InAlPAs in #24, Sb-for-As substitution (SbAs), sublattice concentration 1/10
functional: LC-ωPBE
calculated widest gap near the Fermi level: 6.120 eV
calculated gap between filled and empty levels: 6.120 eV